Calculated properties

crystal  system  theory  remark  result
β-Si3N4(0001) with 6.0 NH2 and 6.0 NH per nm²  reaction N-SiH(NMe2)2* + N2H4 → N-SiH(NMe2)(NHNH2)* + HNMe2 (co-reactant's ligand exchange; following N-H* + SiH(NMe2)3 → N-SiH(NMe2)2* + HNMe2; the grafted Si is bonded to one NH of the surface), 1.50 nm² cell  r²SCAN+rVV10  -  d(H–N) at the TS (bond formed) 1.33 Å; d(Si–N) at the TS (bond formed) 1.90 Å; d(N–H) at the TS (bond cleaved) 1.25 Å; d(Si–N) at the TS (bond cleaved) 2.02 Å; lower bound on the imaginary mode frequency at the first-order saddle point 1200 cm⁻¹
methylated amorphous SiO2 with 2.8 × 10¹⁴ Si-CH3/cm² and 1.4 × 10¹⁴ OH/cm² (SiOCH model)  reaction O-H* + Mo(NtBu)2(NMe2)2 → O-Mo(NtBu)2(NMe2)* + HNMe2 (Mo(NtBu)2(NMe2)2 = bis(tert-butylimido)bis(dimethylamido)molybdenum), 1.45 nm² periodic slab model  r²SCAN+rVV10  one patch of a glass that a learned potential made; the slab may have a lower form  d_TS(H–N) of the bond formed in the reaction 1.27 Å; d_TS(Mo–O) of the bond formed in the reaction 3.27 Å; d_TS(O–H) of the bond cleaved in the reaction 1.21 Å; d_TS(Mo–N) of the bond cleaved in the reaction 2.08 Å; lower bound on the saddle-point imaginary frequency 519 cm⁻¹; zero-point energy of the transition state less that of the separated reactants -0.01 eV
bare TiN(100)  reaction C6H6N* + H2 → aniline + H* at a full inhibitor layer of aniline (bound by aniline → C6H6N* + ½ H2; 4.5 per nm²), 1.78 nm² cell  r²SCAN+rVV10  -  d_TS(H–N) of the bond formed in the reaction 1.38 Å; H-H separation in the transition state, bond broken in the reaction 0.97 Å; d_TS(N–Ti) of the bond cleaved in the reaction 2.12 Å; lower bound on the saddle-point imaginary frequency 949 cm⁻¹; zero-point energy of the transition state less that of the separated reactants 0.12 eV
a-Al2O3 slab with 7.2 surface OH per nm²  reaction C6H6N* + H* → aniline at a full inhibitor layer of aniline (bound by aniline + OH* → C6H6N* + H2O; 4.5 per nm²), 1.11 nm² periodic slab model  r²SCAN+rVV10  one patch of a glass that a learned potential made; the slab has a lower form  d_TS(H–N) of the bond formed in the reaction 1.53 Å; d_TS(O–H) of the bond cleaved in the reaction 1.13 Å; d_TS(N–Al) of the bond cleaved in the reaction 1.94 Å; lower bound on the saddle-point imaginary frequency 356 cm⁻¹; ZPVE contribution to the activation energy -0.07 eV